First-principles data

[harmonic transition-state theory on RPBE//rev-vdW-DF2] the reaction MoO2Cl2* → MoO2Cl* + Cl* on Mo(110) precovered with 3.6 C2H5 per nm², 1.12 nm² cell (remark: the layer rearranges into a higher form than its reference, and a lower one may exist; it may split as it lands; no saddle, and the path may rise further; may be too fast, as any rise to the separated fragments isn't counted): log10 k_fwd (s⁻¹) at 200 °C = 10.4, log10 k_fwd (s⁻¹) at 300 °C = 10.8, log10 k_fwd (s⁻¹) at 400 °C = 11.1
[harmonic transition-state theory on rev-vdW-DF2] transfer of one hydrogen atom from H2O2* to the surface, leaving OOH*, on Rh(111) initially covered with 1.9 Cp rings/nm², in-plane cell area 1.57 nm² (remark: this method missed its lab check on clean surfaces' barriers; may be too fast, as any rise to the separated fragments isn't counted; a reactant or product has no intact minimum; further bonds break past the saddle): log10 k_fwd (s⁻¹) at 200 °C = 8.9, log10 k_fwd (s⁻¹) at 300 °C = 9.6, log10 k_fwd (s⁻¹) at 400 °C = 10.1
[harmonic transition-state theory on RPBE//rev-vdW-DF2] reaction Ru(Me-amd)2(CO)2* → Ru(Me-amd)2(CO)* + CO* on Ru(0001) precovered with 5.7 NH per nm², 1.59 nm² cell, Me-amd: N,N'-dimethylacetamidinate (remark: may be too fast, as any rise to the separated fragments isn't counted; the reactant is unbound in this method, so this means little): log10 k_fwd (s⁻¹) at 200 °C = 10.8, log10 k_fwd (s⁻¹) at 300 °C = 11.2, log10 k_fwd (s⁻¹) at 400 °C = 11.6
[harmonic transition-state theory on r2SCAN+rVV10//rev-vdW-DF2] decomposition of adsorbed Ir(acac)3 to adsorbed Ir(acac)2 and adsorbed acetylacetonate on the iridium (111) surface precovered with 11.2 aluminum atoms per square nanometer, 1.61 nm² cell, acac: acetylacetonate (remark: the same calculation in rev-vdW-DF2 missed its lab check on clean surfaces' barriers; the surface itself rearranges; the layer rearranges into a higher form than its reference, and a lower one may exist; the search may have missed a lower arrangement of the layer; DFT didn't follow the whole path; may be too fast, as any rise to the separated fragments isn't counted): log10 k_fwd (s⁻¹) at 200 °C = 8.1, log10 k_fwd (s⁻¹) at 300 °C = 9.0, log10 k_fwd (s⁻¹) at 400 °C = 9.6, log10 of the reaction probability per gas-surface collision at 300 °C = 0.0